Simulation summary

fluorinated (-111) surface of monoclinic ZrO2 with 18.0 F atoms per nm², reaction Zr* + 4 F* + 3 Hhfac(g) → Zr vacancy + ZrF(hfac)3(g) + 3 HF(g) at a top Zr atom (originally bonded to 6 F; already out on the surface, 6.4 Å from its lattice site), in a rebuilt form of the surface, 1.33 nm² cell by rev-vdW-DF2//r²SCAN+rVV10 (remark: r2SCAN+rVV10 missed its lab check on which materials etch; the surface has many rebuilt forms, and lower ones may exist; the surface is metastable, as it has a lower form) -> overall energy of reaction per atom etched 1.82 eV
SnF4(001), reaction Sn* + 4 F* + Hdmae(g) → Sn vacancy + SnF3(dmae)(g) + HF(g) (dmae = 2-dimethylaminoethoxide) at a top Sn atom (originally bonded to 6 F), 1.65 nm² cell by ωB97M-V//r²SCAN+rVV10 (remark: r2SCAN+rVV10 missed its lab check on which materials etch) -> overall energy of reaction per atom etched 3.45 eV
(100) surface of β-ZrF4 with one ZrF4 unit added, reaction Zr* + 4 F* + 2 H2(g) → ZrH2F2(g) + 2 HF(g) at the added Zr atom (originally bonded to 6 F), 1.54 nm² cell by rev-vdW-DF2//r²SCAN+rVV10 (remark: r2SCAN+rVV10 missed its lab check on which materials etch) -> overall energy of reaction per atom etched 5.89 eV